First-principles data

Crystal, Space group, System, Functional, Remark, Result
rhombohedral PtNi3O6, No. 146, "neutral platinum on the nickel site (site 3 of 3), 40 atoms per supercell", r2SCAN, -, net spin magnetic moment per cell 0.000 μB; max. atomic spin moment m_s 1.652 μB
monoclinic NbTi5C6, No. 12, -, PET-OMat-S (machine-learned potential), -, atomic volume 10.4 Å³/atom
BaPdGa, -, "(110) film, about 10 Å thick (on the ordered crystal's own axes), with Sr for the outermost Ba", WC, -, E_vac − E_F 1.78 eV
YTi2Pd9, P4/mmm, "neutral Ti-on-Pd antisite (site 2 of 4), 24-atom cell", HISS, -, average DOS within approximately ±0.4 eV of the Fermi level 0.329 states/eV per atom
monoclinic Co5Ni3Si4, No. 6, "neutral vacant nickel site (site 2 of 3), 24 atoms per supercell", LDA, -, average DOS within approximately ±0.4 eV of the Fermi level 0.868 states/eV per atom
CrRh, P4/mmm, "(110) surface, 7.4 Å film", HISS, -, net spin moment 1.93 Bohr magnetons per atom
hexagonal La3PdSn3Ge2, No. 189, -, PET-MAD-S 1.6 (machine-learned potential), -, ΔE_f -0.83 eV/atom
MgLa3Bi5, P63/mcm, "Pb substituting for Bi (8-fold site), 1 in 20", LDA, doubtful: it includes the strain energy of another functional's geometry, substitution energy 0.46 eV
calcium metagermanate wollastonite, -, "substitutional cadmium on the germanium site (site 2 of 3), substitution level 1/6", PBEsol, doubtful: two programs disagree under PBEsol, max. atomic spin moment m_s 0.555 μB
rhombohedral HfTa2NbC4, No. 160, "(11-20) slab, 7.9 Å thick layer", HISS, -, average DOS within approximately ±0.2 eV of the Fermi level 0.219 states/eV per atom
orthorhombic TiRu4Ge3, No. 47, -, mBEEF, -, average DOS within approximately ±0.4 eV of the Fermi level 0.183 states/eV per atom
Y2Sc3In2N7, I4mm, -, HSE06, -, computed max. energy gap near E_F 1.234 eV; computed gap between the highest occupied and lowest unoccupied levels 1.234 eV
tetragonal Ta2Pt9Ag, No. 123, "neutral vacant platinum site (site 2 of 4), 24-atom simulation cell, with respect to the elemental phases", HSE06, doubtful: it includes the strain energy of another functional's geometry, formation energy 2.30 eV
tetragonal Ta3Mo2Fe, No. 123, "(1 1 0) slab, 8.9 Å thick layer", EAM (force field), -, surface energy γ 2.21 J/m^2
Cr2Co, I4/mmm, "(101) surface, 9.4 Å film", r2SCAN, -, average nearest-neighbour interatomic distance 2.337 Å; film thickness t from the outermost nuclear positions 8.248 Å; shortest interatomic contact 2.204 Å
Sc2Ga3AlN6, Cmmm, "(010) surface, 12.8 Å film", r2SCAN, -, electron affinity 3.04 eV